Simulation summary

* TiSnSe4 (space group P2/m): r2SCAN+D3(BJ) mean density of states in a window of roughly ±0.4 eV centred on EF 0.241 states/eV per atom
* chalcopyrite CdSnSb2, Al incorporated on the Cd sublattice, doped at 1 in 8, biaxially strained by +0.75% in the (001) plane: PBEsol energy of substitution 0.06 eV